According to HSE06+D3(BJ), AgSe2O5 [C2/c, no. 15] (ε_biax = -4.5% in the (001) plane) has a calculated energy band gap of 0.0 eV.

According to r²SCAN, Pb3SnSe4 [I-42m, no. 121] has a volumetric mass density of 6.842 g cm⁻³, an average nearest-neighbour interatomic distance of 2.879 angstrom, an a of 7.707 angstrom, a c-axis lattice parameter of 8.631 angstrom and a mean Pb-site bond distance (CN = 4) of 2.971 angstrom.